{"formula": "gas-phase dissociative electron attachment e⁻ + Cu(OMe) → Cu + OCH3⁻", "xc": "ωB97M-V//ωB97X-D3(BJ)", "remark": "not checked against measurements", "thermodynamic threshold energy at 0 K [eV]": 1.00}
{"formula": "CO on P's site in free-standing monolayer phosphorene", "xc": "rev-vdW-DF2", "remark": "such values missed their lab check", "charge-state transition level (0/−) referenced to the VBM [eV]": 0.58, "charge-state transition level (0/−) under the CBM [eV]": 0.20, "absolute (0/-1) transition level (vacuum level = 0) [eV]": -4.58}
{"formula": "single gas-phase pair of neutral Ar and K atoms", "case": "collision: head-on, energy: CM frame, electronic state: lowest found", "xc": "scalar-relativistic CCSD(T)", "remark": "not checked against measurements", "internuclear separation at closest approach for E = 1 eV [Å]": 2.389, "internuclear separation at closest approach for E = 3 eV [Å]": 2.079, "internuclear separation at closest approach for E = 10 eV [Å]": 1.728, "internuclear separation at closest approach for E = 30 eV [Å]": 1.379, "internuclear separation at closest approach for E = 100 eV [Å]": 0.991, "internuclear separation at closest approach for E = 300 eV [Å]": 0.725}
{"formula": "TiSi2", "sg": "Fddd, no. 70", "case": "C54 phase, b < a < c, (001)[110] shear, all other stress components relaxed", "xc": "r²SCAN", "true shear stress τ at γ = 21% [GPa]": 16.1, "true shear stress τ at γ = 23.6% [GPa]": 16.7, "true shear stress τ at γ = 24.5% [GPa]": 16.6, "true shear stress τ at γ = 25.4% [GPa]": 16.4, "true shear stress τ at γ = 26.2% [GPa]": 15.9, "true shear stress τ at γ = 28% [GPa]": 14.0}
{"formula": "gaseous Re(OH)4", "case": "name: tetrahydroxorhenium", "xc": "binary-encounter-Bethe (BEB) theory on Hartree-Fock orbitals with an ωB97M-V threshold", "remark": "not checked against measurements; its ionization threshold is unsure; Hartree-Fock's electronic state may differ from DFT's", "Maxwell-averaged electron ionisation rate coefficient ⟨σv⟩ at Te = 2 eV [m³/s]": 2e-16, "Maxwell-averaged electron ionisation rate coefficient ⟨σv⟩ at Te = 3 eV [m³/s]": 1.6e-15, "Maxwell-averaged electron ionisation rate coefficient ⟨σv⟩ at Te = 5 eV [m³/s]": 1.1e-14, "Maxwell-averaged electron ionisation rate coefficient ⟨σv⟩ at Te = 10 eV [m³/s]": 6.5e-14}
{"formula": "gaseous InMe2(NHMe2)", "case": "name: (dimethylamine)dimethylindium", "xc": "ωB97M-V//ωB97X-D3(BJ)", "remark": "not checked against measurements", "IE_ad [eV]": 4.93}
{"formula": "gaseous GeCl2(NHMe2)", "case": "name: dichloro(dimethylamine)germanium", "xc": "ωB97X-D3(BJ)", "Ge(center)–Cl(ligand) distance [Å]": 2.240, "internuclear separation R(Ge–N) [Å]": 2.141, "angle Cl-Ge-Cl [°]": 97, "angle Cl-Ge-N [°]": 89}
{"formula": "sublimation 1/2 Zn2(C5H11N2)4(s) → ZnC10H22N4(g) (C5H11N2 has SMILES C=C(C)[N-]N(C)C)", "case": "crystal of discrete molecules, P21, 2 f.u. per primitive cell", "xc": "rev-vdW-DF2", "remark": "this method missed its lab check on differences between like compounds; this functional's sublimation energies depend on the pseudopotentials", "sublimation energy at 0 K without ZPE [kJ/mol]": 147.5, "estimated sublimation enthalpy ΔH_sub at 298 K (static ΔE_sub − 2RT) [kJ/mol]": 142.5}
{"formula": "amorphous In-Ga-Zn-O (In:Ga:Zn = 10:1:1)", "case": "O atom (bonded to 2 In, 1 Ga and 1 Zn at 1.95 to 2.33 Å), defect-free, melt-quenched sample 2", "xc": "r2SCAN with semicore states", "remark": "such values missed their lab check; a learned potential made the glass", "nuclear quadrupole coupling constant C_Q of ¹⁷O [MHz]": 2.76}
{"formula": "wurtzite ZnO", "sg": "P6_3mc, no. 186", "case": "Cu atom occupying a Zn lattice site (Cu_Zn), charge +1, spin 1, about C1 symmetry, nucleus: O with 1 Cu at 1.91 Å and 3 Zn at 1.99 to 2.02 Å, 1.91 Å from the atom with the most spin", "xc": "PBEsol on HSE06 geometries", "¹⁷O isotropic hyperfine coupling constant [MHz]": -3.96, "oxygen-17 anisotropic hyperfine constant b, defined by A∥ = a + 2b [MHz]": 4.82, "integrated spin magnetization in the atom's Voronoi volume [electrons]": 0.119}
{"formula": "wurtzite GaN", "sg": "P6_3mc, no. 186", "case": "V_Ga-mediated Fe_Ga diffusion, path: the lowest for long-range travel within one plane, charge -3", "xc": "r²SCAN", "remark": "a rival form or path lies close; the supercell may bias an open shell's anisotropy; not checked against measurements", "activation energy for migration under hydrostatic strain, volume change -1.5% [eV]": 1.993, "activation energy for migration under hydrostatic strain, volume change +1.5% [eV]": 2.096, "migration energy at -2% biaxial strain in the (001) plane [eV]": 1.818, "migration energy at +2% biaxial strain in the (001) plane [eV]": 2.247, "migration energy at -1% strain under uniaxial stress along [100], most favorable orientation [eV]": 1.923, "migration energy at +1% strain under uniaxial stress along [100], most favorable orientation [eV]": 2.037}
{"formula": "HfO2", "sg": "Pca2_1, no. 29", "case": "migration of the Ni interstitial, path: the lowest for long-range travel along one line, charge +2", "xc": "r²SCAN", "remark": "the supercell may bias an open shell's anisotropy; a doubtful electronic state; it may have changed its form; not checked against measurements", "migration energy at -2% biaxial strain in the (001) plane [eV]": 2.301}